Measurements on SnO (tP4, P4/nmm) find a density of 6.45 g/cm³. At the r2SCAN+rVV10 level, stannous oxide (space group Pmn2$_{1}$) shows an a-axis lattice constant of 3.312 Å, a b of 5.767 Å, a unit-cell edge length c of 3.956 Å, a theoretical density of 5.921 g/cm3, an average nearest-neighbor distance ⟨d$_{NN}$⟩ of 2.124 Å and a mean separation ⟨d⟩ between tin and its 3 closest neighbors of 2.131 Å.
According to DFT (PBEsol), the point defect La$_\text{Ba}$ in Ba1 H1 I1 S1 (space group P6$_{3}$mc) (1 of 8 replaced) has an a-axis lattice constant of 5.122 Å, a unit-cell edge length c of 10.96 Å, a ⟨d⟩ from the doped site to its 3 NNs of 2.892 Å and a volume change per atom of -3.748 %.
According to DFT (r2SCAN), the point defect Al$_\text{Sn}$ in Mg-Sc-Sn compound MgSc$_{2}$Sn (space group P4/mmm) (1 of 8 replaced) has an a-axis lattice constant of 4.528 Å, a unit-cell edge length c of 4.304 Å, a ⟨d⟩ from the doped site to its 12 NNs of 3.107 Å and a volume change per atom of -0.587 %.
At the DFT (PBEsol) level, VPd6Au2 (space group C2/m) shows an a-axis lattice constant of 8.710 Å, a b of 3.922 Å, a unit-cell edge length c of 8.233 Å, a theoretical density of 13.47 g/cm3, an average nearest-neighbor distance ⟨d$_{NN}$⟩ of 2.697 Å and an angle between the a and c axes of the conventional cell of 108.3 deg.
At the DFT (r2SCAN) level, a vanadium-on-Ti substitution in Ti-Nb-Mn compound Ti$_{2}$NbMn$_{3}$ (space group P4/mmm) (1 of 8 replaced) (remark: doubtful) shows an a-axis lattice constant of 3.025 Å, a unit-cell edge length c of 9.079 Å, a ⟨d⟩ from the doped site to its 14 NNs of 2.774 Å and a volume change per atom of -0.926 %.
At the DFT (PBEsol) level, Mg substituting for In (site 1 of 2) in MnPt12In3 (space group P4/mmm) (1 in 6) shows an a-axis lattice constant of 3.959 Å, a unit-cell edge length c of 15.77 Å, a ⟨d⟩ from the doped site to its 12 NNs of 2.790 Å and a volume change per atom of -0.743 %.
At the DFT (r2SCAN) level, Ag substituting for Cu in YbCuSb (space group P63/mmc) (1 in 8) shows an a-axis lattice constant of 4.462 Å, a unit-cell edge length c of 7.870 Å, a ⟨d⟩ from the doped site to its 3 NNs of 2.679 Å and a volume change per atom of 1.430 %.
According to DFT (r2SCAN), Ni substituting for Zn in Cu2ZnSnS4 (space group I-4) (1 in 4) has an a-axis lattice constant of 5.407 Å, a unit-cell edge length c of 10.74 Å, a ⟨d⟩ from the doped site to its 4 NNs of 2.253 Å and a volume change per atom of -0.999 %.
At the DFT (r2SCAN) level, the Mn-Co-Pt compound Mn$_{6}$Co$_{5}$Pt (space group Immm) shows an a-axis lattice constant of 4.090 Å, a b of 5.800 Å, a unit-cell edge length c of 12.25 Å, a theoretical density of 9.363 g/cm3, an average nearest-neighbor distance ⟨d$_{NN}$⟩ of 2.462 Å and a shortest nearest-neighbor distance of 2.447 Å.
At the DFT (r2SCAN) level, As1 Ga1 In7 Sb7 (space group Cm) shows an a-axis lattice constant of 7.898 Å, a b of 4.562 Å and a unit-cell edge length c of 29.95 Å.
At the DFT (r2SCAN) level, the point defect Bi$_\text{Hg}$ (next to 1 S and 3 Se) in Cd1 Hg3 S3 Se1 (space group R3m) (1 of 12 replaced) shows an a-axis lattice constant of 4.252 Å, a unit-cell edge length c of 42.08 Å, a ⟨d⟩ from the doped site to its 4 NNs of 2.800 Å and a volume change per atom of 2.280 %.
At the DFT (PBEsol) level, vanadium silver oxide (V$_{2}$AgO$_{6}$) (space group P$\bar{1}$) shows an a-axis lattice constant of 3.611 Å, a b of 5.136 Å and a unit-cell edge length c of 6.916 Å.